HSE06 ΔSCF on r2SCAN+rVV10 geometries run on HfO₂(1̄11) (monoclinic, hydroxylated, 2.3 terminal OH nm⁻² + 2.3 bridging OH nm⁻²), surface Hf atom (bonded to 6 O, and to O of the adsorbate; 1.8 Å below the adsorbate-free surface's top heavy atom) beside intact adsorbed SiMe3(OH), adsorption density 0.76 nm⁻² (remark: its lab check passed, but had no case like this; its calibration, in a metal, may not carry over; less sure for a transition metal in a compound) finished: core-level Hf 4f7/2 binding energy (from the vacuum level of the adsorbate-free surface, calibrated to one measured line) = 21.51 eV